DFT results

| Crystal | System | Functional | Remark | Lowest of the three principal elastic dipole components, charge +1, Fermi level pinned to the VBM (positive = lattice dilation) [eV] | Intermediate principal double-force moment of the defect (elastic dipole, positive = expansive), charge +1, Fermi level at the top of the valence band [eV] | Maximum eigenvalue of the elastic dipole tensor Pij for q = +1 and EF = E_VBM (positive = expansive) [eV] |
|---|---|---|---|---|---|---|
| 4H-carborundum | Ti-F pair (Ti_{Si}–F_{i}), lowest-energy structure taken separately for each charge | HSE | not checked against measurements | 18.9 | 18.9 | 27.0 |